Relaxed structures from a DFT study of an ordered monolayer of the aminosilane C15H36N2Si (O-H* + R-SiMe2(NMe2) → O-SiMe2R* + HNMe2, R = 11-aminoundecyl) on α-quartz SiO2(0001) with 9.7 geminal silanols per nm²

They can include metastable forms, forms that only their symmetry keeps from distorting, and reference structures, such as a clean host or a free molecule. Many lattices were held, and may come from another functional. Learned potentials proposed many of the starting structures, and made any amorphous part.

A slab (26 C, 70 H, 2 N, 36 O and 17 Si atoms), relaxed in rev-vdW-DF2 with the first 24 atoms held:
151
Lattice="-8.2789 -1.5933 0 5.5193 -6.3731 0 0 0 48" pbc="T T F"
H -2.756 -7.263 1.009
O -2.461 -6.338 1
H 0.924 -4.077 1.009
O 1.218 -3.152 1
H -3.676 -2.483 1.009
O -3.381 -1.558 1
H -0.725 -6.367 1.192
H -5.324 -4.774 1.192
H -1.645 -1.588 1.192
O 0.182 -6.099 1.441
O -4.417 -4.506 1.441
O -0.738 -1.32 1.441
Si 1.347 -6.998 2.098
Si -3.253 -5.405 2.098
Si 0.427 -2.218 2.098
O 2.318 -5.86 2.697
O -2.282 -4.266 2.697
O -6.881 -2.673 2.697
O -3.629 -6.429 3.291
O 0.051 -3.242 3.291
O -4.549 -1.649 3.291
Si 3.385 -5.634 3.89
Si -1.215 -4.04 3.89
Si -5.814 -2.447 3.89
O -0.715 -5.459 4.505
O -5.343 -3.886 4.486
O -1.608 -0.671 4.499
O 2.648 -4.828 5.098
O -1.909 -3.187 5.104
O -6.484 -1.631 5.126
Si -1.025 -6.497 5.723
Si 2.591 -3.323 5.699
Si -1.919 -1.685 5.738
O -2.53 -6.296 6.31
O 1.13 -3.084 6.359
O -3.364 -1.362 6.41
O 0.062 -6.271 6.916
O -4.595 -4.728 6.885
O -0.805 -1.464 6.911
Si -3.25 -5.406 7.467
Si 1.393 -6.91 7.596
Si 0.464 -2.224 7.579
O -2.26 -4.202 7.92
O -6.73 -2.777 8.199
O 2.323 -5.746 8.271
O -3.574 -6.332 8.774
O 0.02 -3.192 8.812
O -4.479 -1.569 8.809
Si -1.274 -4.089 9.217
Si 3.51 -5.658 9.403
Si -5.672 -2.496 9.402
O -0.666 -5.516 9.665
O -1.372 -0.721 9.79
H -1.166 -6.291 9.996
O -4.861 -3.794 10.009
H -1.874 -1.55 9.99
H -5.228 -4.664 10.297
H -3.112 -3.485 10.339
O -2.137 -3.289 10.387
O -6.419 -1.693 10.615
O 3.019 -4.876 10.779
H -0.404 -1.864 11.535
H 0.41 -6.352 11.605
H 1.119 -2.742 11.668
H 0.166 -4.629 11.93
H -1.673 -5.985 12.206
Si -6.801 -2.003 12.232
C 0.485 -1.986 12.159
C 0.683 -5.532 12.274
Si 2.508 -5.361 12.329
H -2.512 -1.476 12.28
H -3.17 -6.788 12.564
H -4.569 -3.012 12.737
C -2.105 -6.784 12.829
C -2.324 -0.619 12.942
H 0.177 -2.387 13.138
H -1.256 -0.59 13.176
H 0.339 -5.762 13.291
C -5.264 -2.331 13.253
H 2.199 -3.216 13.444
H -4.384 -5.247 13.537
H -4.723 -1.414 13.499
C 2.878 -4.059 13.623
H -2.844 -0.82 13.894
H -2.805 -4.446 14.036
H -1.058 -4.427 14.083
H -5.552 -2.809 14.203
C -1.923 -6.406 14.318
C -1.94 -4.89 14.561
H -0.978 -6.819 14.722
H -2.723 -6.879 14.92
C 2.657 -4.575 15.059
H 1.667 -5.067 15.155
H 3.4 -5.359 15.289
H 1.063 -2.297 15.362
H -3.182 -2.75 15.497
H -4.704 -4.364 15.807
H -1.494 -2.367 15.829
C -2.002 -4.471 16.031
C 2.761 -3.455 16.103
C -2.343 -2.985 16.181
C 1.488 -2.639 16.327
H -1.043 -4.7 16.537
H -2.769 -5.074 16.553
H -5.839 -2.327 16.705
H 0.718 -3.285 16.79
H -0.032 -0.287 16.829
H -4.03 -0.953 16.932
H 3.06 -3.879 17.078
C -6.518 -3.029 17.229
H 3.132 -6.815 17.325
C -2.745 -2.56 17.593
C -3.207 -1.105 17.66
C 0.522 -0.684 17.703
H -3.56 -3.219 17.948
H -1.212 -6.8 18.15
H -5.958 -3.379 18.119
H -0.161 -1.391 18.209
H -3.688 -6.355 18.304
H -1.902 -2.717 18.293
H 0.546 -5.443 18.36
C -1.898 -7.506 18.656
H 2.206 -4.942 18.682
C 1.84 -7.033 19.044
C 1.387 -5.574 19.071
C -3.117 -6.745 19.169
H -4.508 -1.314 19.377
H -6.857 -1.54 19.521
H -2.081 -4.896 19.585
H 4.484 -5.854 19.69
H -4.532 -4.396 19.711
H -0.406 -3.514 19.841
H 1.296 -3.02 19.8
H -2.862 -0.806 19.778
C -2.769 -5.587 20.104
C 0.977 -5.053 20.447
C 0.546 -3.585 20.397
C -4.002 -4.825 20.585
H 0.155 -5.657 20.87
H -2.214 -5.975 20.979
H -4.71 -5.525 21.061
H -2.951 -3.013 21.133
H 1.824 -5.156 21.151
H -5.3 -2.461 21.233
C -3.693 -3.71 21.577
N 0.343 -3.027 21.738
H -0.258 -2.201 21.696
N -4.939 -3.043 21.996
H 1.243 -2.71 22.121
H -3.22 -4.139 22.476
H -4.763 -2.409 22.779

A slab (26 C, 70 H, 2 N, 36 O and 17 Si atoms), relaxed in rev-vdW-DF2 with the first 24 atoms held:
151
Lattice="-8.2789 -1.5933 0 5.5193 -6.3731 0 0 0 48" pbc="T T F"
H -2.756 -7.263 1.009
O -2.461 -6.338 1
H 0.924 -4.077 1.009
O 1.218 -3.152 1
H -3.676 -2.483 1.009
O -3.381 -1.558 1
H -0.725 -6.367 1.192
H -5.324 -4.774 1.192
H -1.645 -1.588 1.192
O 0.182 -6.099 1.441
O -4.417 -4.506 1.441
O -0.738 -1.32 1.441
Si 1.347 -6.998 2.098
Si -3.253 -5.405 2.098
Si 0.427 -2.218 2.098
O 2.318 -5.86 2.697
O -2.282 -4.266 2.697
O -6.881 -2.673 2.697
O -3.629 -6.429 3.291
O 0.051 -3.242 3.291
O -4.549 -1.649 3.291
Si 3.385 -5.634 3.89
Si -1.215 -4.04 3.89
Si -5.814 -2.447 3.89
O -0.715 -5.459 4.505
O -5.343 -3.887 4.484
O -1.607 -0.67 4.5
O 2.647 -4.829 5.097
O -1.906 -3.186 5.105
O -6.483 -1.63 5.127
Si -1.02 -6.496 5.725
Si 2.589 -3.324 5.697
Si -1.916 -1.685 5.739
O -2.521 -6.291 6.32
O 1.127 -3.084 6.355
O -3.36 -1.366 6.412
O 0.074 -6.27 6.912
O -4.599 -4.731 6.883
O -0.802 -1.46 6.911
Si -3.25 -5.397 7.468
Si 1.4 -6.913 7.598
Si 0.467 -2.224 7.576
O -2.274 -4.179 7.915
O -6.722 -2.783 8.196
O 2.336 -5.756 8.276
O -3.574 -6.317 8.781
O 0.022 -3.194 8.808
O -4.476 -1.571 8.811
Si -1.277 -4.086 9.206
Si 3.519 -5.653 9.412
Si -5.671 -2.495 9.404
O -0.682 -5.528 9.622
O -1.341 -0.705 9.81
H -1.192 -6.294 9.957
O -4.864 -3.786 10.03
H -1.837 -1.533 10.025
H -5.232 -4.661 10.303
H -3.098 -3.483 10.353
O -2.121 -3.294 10.394
O -6.429 -1.685 10.606
O 3.009 -4.87 10.782
H -0.259 -2.032 11.529
H 0.357 -6.272 11.552
H 0.159 -4.546 11.884
H 1.309 -2.747 11.956
H -1.733 -5.945 12.155
C 0.639 -5.467 12.235
Si -6.805 -1.955 12.226
C 0.566 -1.988 12.247
H -2.675 -1.525 12.219
Si 2.469 -5.38 12.316
H -3.211 -6.772 12.527
C -2.146 -6.747 12.788
H -4.546 -2.876 12.782
C -2.38 -0.669 12.841
H -1.29 -0.659 12.91
H 0.261 -5.69 13.24
H 0.186 -2.266 13.242
H -5.145 -4.778 13.307
C -5.286 -2.231 13.282
H -4.78 -1.311 13.585
C 2.954 -4.197 13.696
H -2.761 -0.848 13.862
H -3.016 -4.477 13.982
H -1.271 -4.317 13.972
H 3.908 -4.535 14.122
H -5.613 -2.744 14.201
C -1.962 -6.346 14.268
C -2.102 -4.834 14.487
H 0.96 -3.776 14.459
H -0.974 -6.669 14.651
C 1.932 -4.124 14.846
H -2.695 -6.886 14.901
H 1.742 -5.135 15.258
H -3.359 -2.68 15.482
H -5.126 -4.08 15.575
H -1.641 -2.314 15.639
H 0.651 -1.92 15.734
C -2.148 -4.399 15.952
C 2.388 -3.175 15.974
C -2.461 -2.907 16.089
H -2.925 -4.982 16.484
H -1.188 -4.636 16.453
C 1.251 -2.343 16.565
H 2.896 -3.744 16.774
H -5.9 -2.118 16.855
H -4.027 -0.818 16.945
H 0.559 -2.995 17.134
H 3.176 -6.7 17.165
H 5.468 -6.367 17.197
C -6.555 -2.785 17.45
C -2.711 -2.433 17.519
C -3.14 -0.967 17.592
H -3.496 -3.065 17.977
C -7.711 -1.975 18.031
H -1.801 -2.585 18.132
H -1.108 -6.5 18.331
H -5.925 -3.178 18.272
H 0.74 -5.254 18.399
H -3.574 -6.05 18.627
H 2.422 -4.774 18.636
H -0.091 -1.053 18.614
C -1.76 -7.18 18.913
C 2.048 -6.864 19.007
C 1.616 -5.399 19.063
H -4.275 -1.13 19.421
C -2.945 -6.397 19.472
H -1.911 -4.519 19.739
H -2.592 -0.642 19.663
H -1.143 -7.56 19.751
H -0.111 -3.345 19.905
H 1.586 -2.843 19.856
H -4.358 -4.056 19.97
H 4.696 -5.487 20.066
C -2.557 -5.194 20.33
C 1.283 -4.889 20.464
C 0.847 -3.422 20.45
C -3.776 -4.428 20.837
H 0.481 -5.497 20.922
H 2.165 -5.001 21.122
H -1.947 -5.53 21.19
H -2.729 -2.576 21.235
H -4.446 -5.113 21.386
H -5.077 -2.044 21.399
C -3.444 -3.254 21.751
N 0.653 -2.887 21.802
H 0.003 -2.098 21.789
N -4.682 -2.581 22.177
H 1.537 -2.527 22.18
H -2.929 -3.625 22.653
H -4.492 -1.907 22.922

A slab (26 C, 70 H, 2 N, 36 O and 17 Si atoms), relaxed in rev-vdW-DF2 with the first 24 atoms held:
151
Lattice="-8.2789 -1.5933 0 5.5193 -6.3731 0 0 0 48" pbc="T T F"
H -2.756 -7.263 1.009
O -2.461 -6.338 1
H 0.924 -4.077 1.009
O 1.218 -3.152 1
H -3.676 -2.483 1.009
O -3.381 -1.558 1
H -0.725 -6.367 1.192
H -5.324 -4.774 1.192
H -1.645 -1.588 1.192
O 0.182 -6.099 1.441
O -4.417 -4.506 1.441
O -0.738 -1.32 1.441
Si 1.347 -6.998 2.098
Si -3.253 -5.405 2.098
Si 0.427 -2.218 2.098
O 2.318 -5.86 2.697
O -2.282 -4.266 2.697
O -6.881 -2.673 2.697
O -3.629 -6.429 3.291
O 0.051 -3.242 3.291
O -4.549 -1.649 3.291
Si 3.385 -5.634 3.89
Si -1.215 -4.04 3.89
Si -5.814 -2.447 3.89
O -0.725 -5.46 4.508
O -5.332 -3.881 4.491
O -1.619 -0.682 4.483
O 2.674 -4.822 5.111
O -1.932 -3.199 5.097
O -6.474 -1.628 5.128
Si -1.032 -6.497 5.728
Si 2.631 -3.314 5.717
Si -1.95 -1.695 5.716
O -2.537 -6.334 6.325
O 1.167 -3.076 6.377
O -3.396 -1.36 6.379
O 0.054 -6.233 6.92
O -4.532 -4.707 6.886
O -0.847 -1.498 6.894
Si -3.22 -5.436 7.501
Si 1.396 -6.882 7.569
Si 0.451 -2.202 7.557
O -2.137 -4.325 7.977
O -6.801 -2.657 8.103
O 2.354 -5.744 8.238
O -3.585 -6.33 8.813
O 0.06 -3.15 8.826
O -4.513 -1.515 8.789
Si -1.202 -4.071 9.292
Si -5.753 -2.415 9.317
Si 3.503 -5.68 9.416
O -4.969 -3.768 9.838
O -1.351 -0.728 9.793
O -0.536 -5.366 9.996
H -1.839 -1.562 10.024
H -5.384 -4.606 10.137
H -0.974 -6.227 10.193
H -3.127 -3.391 10.209
O -2.162 -3.209 10.343
O -6.51 -1.623 10.548
O 2.929 -4.944 10.778
H 0.011 -2.025 11.419
H 1.488 -2.967 11.617
H -4.185 -1.463 11.885
H -4.128 -3.211 12.145
C 0.881 -2.174 12.074
H 0.404 -4.962 12.216
Si -6.435 -2.168 12.159
Si 2.876 -5.262 12.445
H -2.387 -1.371 12.356
C -4.609 -2.288 12.477
H -0.87 -0.615 12.665
H -3.507 -5.226 12.856
C -1.927 -0.562 12.935
C 1.098 -5.221 13.029
H 0.521 -2.544 13.039
H -1.245 -6.265 13.104
C -4.45 -5.513 13.345
H -2.644 -7.26 13.421
C -1.552 -7.276 13.415
H 0.823 -6.208 13.412
H -5.07 -4.616 13.461
H -4.346 -2.114 13.527
H 0.962 -4.504 13.855
H -2.616 -2.932 14.207
H -4.208 -5.872 14.361
C -2.107 -0.84 14.445
H -6.014 -3.258 14.623
H -0.929 -2.669 14.592
H 2.41 -6.883 14.784
C -1.948 -2.316 14.833
C -1.076 -7.566 14.865
H 0.549 -1.423 14.925
H -0.026 -7.247 15.006
H 4.126 -6.602 15.033
C -6.729 -2.671 15.23
H -1.67 -6.953 15.567
H -2.902 -4.616 15.917
H 0.97 -3.422 16.137
C -2.247 -2.601 16.306
H -1.207 -4.497 16.399
H 2.712 -3.404 16.421
C -2.217 -4.098 16.618
H -3.246 -2.192 16.561
C -6.534 -3.075 16.689
C 1.751 -3.013 16.81
H -1.524 -2.064 16.954
H -5.59 -2.658 17.092
H -7.35 -2.652 17.303
H -3.273 -6.456 17.548
H 0.804 -5.484 17.51
H 2.51 -5.463 17.975
H -1.589 -6.37 18.079
C -2.608 -4.463 18.051
C 1.504 -3.559 18.212
C -2.602 -5.974 18.289
C 1.509 -5.087 18.268
H -3.617 -4.059 18.269
H 0.528 -3.184 18.579
H -1.919 -3.972 18.765
H 2.265 -3.167 18.913
H -5.065 -1.188 18.92
H -0.941 -0.393 19.071
H -3.37 -1.169 19.42
C 1.134 -5.642 19.642
H -7.546 -1.952 19.636
C 1.143 -7.169 19.695
C -3.029 -6.405 19.693
C 5.241 -6.334 19.849
H -4.038 -6.008 19.915
H 0.127 -5.274 19.921
H -5.555 -3.201 20.248
H -2.354 -5.952 20.447
H 1.825 -5.235 20.406
H -1.56 -2.298 20.455
H -3.876 -3.323 20.789
C -4.859 -2.896 21.051
H 0.086 -2.465 21.08
C -4.781 -1.366 21.055
C -0.741 -0.456 21.22
H -0.25 -7.33 21.344
C -0.888 -1.982 21.276
H 3.804 -6.366 21.467
H -4.072 -1.024 21.834
H -0.035 -0.118 22.004
N -5.295 -3.536 22.297
N -1.414 -2.538 22.529
H -6.106 -3.047 22.687
H -2.225 -1.998 22.842
H -4.553 -3.497 22.999
H -0.715 -2.473 23.273

A slab (26 C, 74 H, 2 N, 48 O and 22 Si atoms), relaxed in rev-vdW-DF2 with the first 32 atoms held:
172
Lattice="-1.8398 9.5597 0 -9.1988 3.1866 0 0 0 48" pbc="T T F"
H -4.596 2.296 1.009
O -4.301 3.221 1
H -9.195 3.89 1.009
O -8.9 4.815 1
H -5.516 7.076 1.009
O -5.221 8.001 1
H -10.115 8.669 1.009
O -9.82 9.595 1
H -2.565 3.192 1.192
H -7.164 4.786 1.192
H -3.485 7.972 1.192
H -8.084 9.565 1.192
O -1.658 3.46 1.441
O -6.257 5.053 1.441
O -2.578 8.24 1.441
O -7.177 9.833 1.441
Si -0.493 2.562 2.098
Si -5.092 4.155 2.098
Si -1.413 7.341 2.098
Si -6.012 8.935 2.098
O -4.122 5.293 2.697
O -8.721 6.887 2.697
O -5.041 10.073 2.697
O -9.641 11.666 2.697
O -0.869 1.538 3.291
O -5.468 3.131 3.291
O -1.789 6.317 3.291
O -6.388 7.911 3.291
Si -2.135 0.739 3.89
Si -6.734 2.333 3.89
Si -3.054 5.519 3.89
Si -7.654 7.112 3.89
O -2.582 4.084 4.475
O -7.133 5.698 4.504
O -3.485 8.872 4.509
O -8.113 10.458 4.486
O -2.797 1.567 5.122
O -7.425 3.175 5.112
O -3.778 6.325 5.102
O -8.333 7.934 5.125
Si -2.84 3.073 5.724
Si -7.422 4.677 5.743
Si -3.836 7.827 5.712
Si -8.397 9.443 5.727
O -5.323 8.066 6.33
O -4.303 3.228 6.417
O -8.854 4.997 6.443
O -9.878 9.618 6.383
O -1.7 3.396 6.839
O -6.289 4.853 6.906
O -2.761 7.972 6.926
O -7.266 9.747 6.864
Si -9.587 5.946 7.55
Si -1.422 7.3 7.544
Si -5.928 9.055 7.481
Si -5.023 4.101 7.588
O -4.766 10.109 7.912
O -9.618 11.668 8.021
O -8.603 7.107 8.143
O -3.943 5.138 8.194
O -0.851 1.905 8.846
O -5.499 3.154 8.841
O -6.35 8.266 8.838
O -1.775 6.404 8.873
Si -2.108 0.961 9.28
Si -6.89 2.44 9.345
Si -7.554 7.309 9.384
Si -3.13 5.716 9.485
H -3.911 2.191 9.821
O -6.746 5.965 9.847
H -7.202 5.101 10.077
H -5.046 6.662 10.1
O -3.166 9.34 10.093
O -7.732 3.538 10.249
O -4.083 6.89 10.153
H -3.586 8.437 10.209
H -8.611 9.804 10.197
O -8.259 10.722 10.209
O -3.164 1.728 10.254
H -8.715 3.384 10.276
O -2.774 4.628 10.623
O -8.273 8.027 10.668
H -4.948 2.448 11.685
H -5.739 4.049 11.774
H -5.908 9.835 11.762
H -5.239 8.188 11.866
H -1.597 2.494 12.163
C -4.947 3.415 12.201
Si -3.279 4.259 12.199
Si -7.705 8.171 12.28
C -5.981 8.877 12.295
H -6.749 5.975 12.488
H -8.484 5.834 12.708
H -8.691 10.378 12.833
C -1.992 3.131 12.975
H -4.437 6.337 12.986
C -7.611 6.442 13.002
H -2.684 6.605 12.951
H -9.913 9.094 13.03
H -5.234 3.214 13.246
C -3.463 5.86 13.177
C -8.854 9.343 13.176
H -1.144 3.732 13.345
H -5.687 9.046 13.345
H -1.157 0.634 13.613
H -3.438 1.721 13.794
C -2.513 2.231 14.113
H -7.555 4.186 14.307
H -3.408 5.635 14.257
H -8.644 9.307 14.261
H -5.906 4.794 14.364
C -1.488 1.169 14.527
C -7.386 6.32 14.522
C -6.897 4.905 14.835
H -0.586 1.666 14.93
H -6.639 7.058 14.877
H -2.346 8.261 14.906
H -2.789 2.846 14.993
H -8.322 6.547 15.068
H -4.736 9.199 15.136
C -3.832 9.697 15.538
H -6.895 2.405 15.686
H -5.247 2.995 15.899
C -2.781 8.631 15.856
H -1.746 6.111 15.982
H -4.154 6.979 16.082
C -6.261 3.027 16.348
C -6.778 4.468 16.292
H -1.944 9.094 16.413
H -4.153 10.191 16.474
C -3.321 7.44 16.649
H -7.763 4.536 16.793
H -6.098 5.143 16.845
H -1.203 3.797 16.934
H -3.568 4.664 16.937
C -2.252 6.382 16.93
H -8.23 9.936 16.903
H -6.562 10.456 17.156
C -2.793 5.113 17.589
H -1.465 6.821 17.575
H -3.755 7.798 17.601
C -7.57 10.472 17.613
C -6.207 2.363 17.723
H -0.64 1.517 17.921
H -3.011 2.334 17.902
C -1.711 4.072 17.881
H -7.645 7.774 17.949
H -9.052 11.95 18.189
H -5.535 2.931 18.395
H -6 8.289 18.365
C -2.25 2.806 18.549
H -0.933 4.527 18.524
H -3.309 5.379 18.533
C -7.04 8.261 18.74
C -1.16 1.786 18.859
C -7.531 9.698 18.929
H -7.208 5.536 18.963
H -5.569 6.013 19.443
H -8.542 9.69 19.383
N -3.578 10.109 19.414
H -2.769 3.08 19.489
H -9.601 5.436 19.524
H -2.832 9.443 19.635
H -6.87 10.219 19.647
C -6.627 5.985 19.785
C -7.109 7.414 20.01
H -4.043 10.316 20.303
H -8.148 7.38 20.389
H -6.523 4.196 20.812
H -6.503 7.888 20.807
N -6.841 5.154 20.978
H -6.297 5.512 21.768

A slab (26 C, 74 H, 2 N, 48 O and 22 Si atoms), relaxed in rev-vdW-DF2 with the first 32 atoms held:
172
Lattice="1.8398 -9.5597 0 8.2789 1.5933 0 0 0 48" pbc="T T F"
H 1.844 -8.857 1.009
O 2.138 -7.931 1
H 5.523 -5.67 1.009
O 5.818 -4.745 1
H 0.924 -4.077 1.009
O 1.219 -3.152 1
H 4.603 -0.89 1.009
O 4.898 0.035 1
H 3.874 -7.961 1.192
H 7.554 -4.774 1.192
H 2.955 -3.181 1.192
H 6.634 0.006 1.192
O 4.781 -7.693 1.441
O 8.461 -4.506 1.441
O 3.861 -2.913 1.441
O 7.541 0.274 1.441
Si 5.946 -8.591 2.098
Si 1.347 -6.998 2.098
Si 5.026 -3.811 2.098
Si 0.427 -2.218 2.098
O 6.917 -7.453 2.697
O 2.318 -5.86 2.697
O 5.997 -2.673 2.697
O 1.398 -1.08 2.697
O 9.25 -6.429 3.291
O 4.65 -4.835 3.291
O 8.33 -1.649 3.291
O 3.73 -0.056 3.291
Si 7.984 -7.227 3.89
Si 3.385 -5.634 3.89
Si 7.064 -2.447 3.89
Si 2.465 -0.854 3.89
O 3.883 -7.064 4.478
O 7.541 -3.882 4.471
O 2.926 -2.292 4.49
O 6.646 0.919 4.525
O 7.292 -6.405 5.116
O 2.683 -4.826 5.109
O 6.376 -1.609 5.115
O 1.791 -0.029 5.125
Si 3.58 -8.076 5.718
Si 7.242 -4.895 5.709
Si 2.628 -3.323 5.715
Si 6.358 -0.111 5.758
O 2.102 -7.85 6.363
O 5.766 -4.685 6.357
O 1.155 -3.149 6.38
O 4.912 0.164 6.456
O 4.693 -7.821 6.881
O 8.368 -4.62 6.851
O 3.745 -3.075 6.869
O 7.487 0.079 6.926
Si 1.42 -6.887 7.494
Si 5.058 -3.775 7.509
Si 6.002 -8.475 7.578
Si 0.498 -2.259 7.575
O 2.495 -5.778 7.984
O 6.101 -2.624 7.998
O 1.627 -1.233 8.121
O 7.003 -7.333 8.165
O 9.26 -6.135 8.812
O 4.675 -4.617 8.841
O 8.35 -1.579 8.874
O 3.705 0.187 8.862
Si 6.98 -2.354 9.341
Si 8.079 -7.101 9.373
Si 3.374 -5.485 9.35
Si 2.41 -0.631 9.416
O 7.073 1.122 9.825
H 1.674 -4.157 9.979
O 4.024 -6.751 10.111
H 0.388 0.04 10.117
H 6.637 0.258 10.085
O 3.182 -9.237 10.226
H 3.552 -7.618 10.229
H 7.087 -4.531 10.233
O 7.486 -3.636 10.179
H 5.146 -1.404 10.288
O 6.125 -1.289 10.289
O 2.428 -4.637 10.377
O 3.034 -1.714 10.461
O 7.365 -6.414 10.667
H 8.66 -0.716 11.92
H 1.784 -7.388 12.14
H 4.305 -3.79 12.135
Si 2.805 -1.862 12.144
Si 7.672 -6.47 12.342
H 5.316 -5.934 12.326
H 1.266 -3.788 12.323
H 3.411 0.571 12.331
H 9.025 -4.371 12.374
H 5.561 0.574 12.453
C 1.187 -2.715 12.564
H 5.227 -2.321 12.566
H 7.259 1.076 12.628
C 9.177 -5.417 12.68
C 4.272 -2.852 12.707
C 8.062 -8.221 12.888
C 2.787 -0.138 12.899
H 1.77 0.285 12.929
C 6.094 -5.8 13.104
H 6.214 -4.707 13.225
H 7.005 -1.295 13.56
H 9.412 -5.439 13.757
H 4.185 -3.109 13.773
H 3.605 -5.697 13.9
H 3.173 -0.173 13.932
H 7.966 -8.287 13.987
C 0.788 -2.53 14.04
H 5.466 -7.506 14.295
H 7.793 -2.674 14.33
H 0.732 -1.45 14.281
C 5.575 -6.414 14.416
C 7.711 -1.57 14.364
H 1.568 -2.948 14.707
C 4.215 -5.824 14.815
H 5.105 -1.187 14.967
H 6.303 -6.267 15.237
H 4.361 -4.804 15.223
H 1.599 -5.595 15.265
H 3.186 -7.643 15.358
C 7.122 -1.125 15.704
C 3.403 -6.654 15.81
H 5.581 -2.642 15.849
H 7.191 -0.02 15.774
C 5.659 -1.537 15.858
C 2.087 -5.965 16.187
H 2.998 -1.008 16.216
H 7.57 -4.253 16.331
H 9.178 -6.173 16.355
H 7.725 -1.521 16.542
H 3.997 -6.858 16.723
H 2.308 -5.059 16.786
C 9.383 -5.26 16.951
C 4.97 -0.983 17.102
H 5.083 0.12 17.115
H 3.354 -2.429 17.21
C 3.482 -1.329 17.16
C 8.063 -4.558 17.276
H 0.811 -0.667 17.395
H 5.249 -4.452 17.527
H 6.878 -6.348 17.57
H 8.28 -3.618 17.823
H 1.572 -7.205 17.891
H 5.477 -1.353 18.014
C 7.106 -5.408 18.113
C 2.758 -0.672 18.333
H 2.918 0.424 18.281
C 1.256 -0.952 18.368
C 5.795 -4.698 18.458
H 1.085 -2.041 18.476
H 8.715 -8.123 18.564
H 3.059 -4.558 18.768
H 4.674 -6.499 18.906
H 6.025 -3.729 18.944
H 7.616 -5.71 19.046
H 3.217 -1.003 19.285
H 2.566 -8.673 19.37
C 4.893 -5.521 19.381
C 0.546 -0.198 19.49
C 7.321 1.156 19.536
C 3.575 -4.828 19.716
H 7.128 0.069 19.665
H 2.474 -6.525 20.162
H 3.79 -3.877 20.236
H 5.423 -5.747 20.323
H 0.989 -0.477 20.466
H 7.539 -7.731 20.631
N 8.545 -7.563 20.571
N 2.765 -5.656 20.617
H 1.908 -5.174 20.894
H 8.937 -7.784 21.491
